Calculated properties

| crystal | symmetry | system | method | result |
|---|---|---|---|---|
| AlCaSi | Cmcm | - | r2SCAN | resistivity ρ at 300 K 22.8 μΩ cm |
| InGaSSe | P63mc | - | rVV10 | ΔHf -0.55 eV/atom |
| TiPTe | Immm | on the lattice of TiPSe | HSE06 | computed energy band gap 0.00 eV |
| RhIn2 | I4/mcm | - | MACE-MPA-0 (machine-learned potential) | mean atomic volume 20.7 Å3/atom |